First-principles data

- LiCuGeSe$_{3}$ (#1), superlattice, 2/2 stacking: LDA (remark: doubtful: the gap is so narrow that the bands may be crossed or inverted) calculated energy band gap 0.04 eV
- Ti$_{2}$Tc$_{2}$NiPdAl$_{2}$ (#115), superlattice, 1/1 stacking: HSE06 calculated energy band gap 0.00 eV
- Mn$_{2}$CoIrPt$_{4}$ (#123), superlattice, 1/1 stacking: HSE06 calculated energy band gap 0.00 eV
- NbZn2Tl (P4/mmm): r2SCAN calculated energy band gap 0.00 eV
- Ag2ScAlO4 (P2/m), 3 + 3 superlattice: HSE06 calculated energy band gap 3.03 eV
- Ti$_{3}$Mn$_{3}$O (#162), superlattice, 2/2 stacking: HSE06 calculated energy band gap 0.00 eV
- BaCaCu2AsSb (Pmma), 1 + 1 superlattice: HSE06 calculated energy band gap 0.26 eV
- Ca2MoWO8 (I-4), 1 + 1 superlattice: r2SCAN calculated energy band gap 4.00 eV